DFT results

compound; space group; method; average electron effective mass [m_0]
C13H11ClO3; #4; r²SCAN+rVV10; 4.70
Ba(H2Se)(SeH)2; #26; r²SCAN+rVV10; 0.74
Ca2LaVN4; #31; DFT (r2SCAN); 1.30
Tl3Mn2USe6; #12; r²SCAN+rVV10; 1.20
RbGdHgTe3; #63; r²SCAN+rVV10; 0.31
YWN3; #40; DFT (r2SCAN); 0.87
SrLa2O4; Pnma; DFT (r2SCAN); 1.30
BaCaPCl; #160; r²SCAN+rVV10; 0.50
La2YAgS5; #36; DFT (r2SCAN); 0.75
KCu2InCl8; P-1; r²SCAN+rVV10; 14.00
Tl3La2DyTe6; #12; r²SCAN+rVV10; 0.83
YIn3Se4; R-3m; r²SCAN+rVV10; 0.88
Y2SiO4Se; Pbcm; DFT (r2SCAN); 1.70
K2TcCl6; #225; r²SCAN+rVV10; 2.00
Ba8As5F; #82; r²SCAN+rVV10; 0.51
Pb6(Te2O6)(TeO3)2Br4; #12; DFT (r2SCAN); 0.63
Na2Cd2TeO6; #12; DFT (r2SCAN); 0.36
CaBr2·2H2O; #12; r²SCAN+rVV10; 0.40
K3Pb2PaO6; #164; DFT (r2SCAN); 1.50
AcAgTeSe; #166; r²SCAN+rVV10; 0.34
BaTe4O9; #15; DFT (r2SCAN); 2.00
Ag3Zn2F7; #139; DFT (r2SCAN); 0.44
IrSbBr6; #5; r²SCAN+rVV10; 1.60
Na2CeNiF8; P-1; r²SCAN+U; 13.00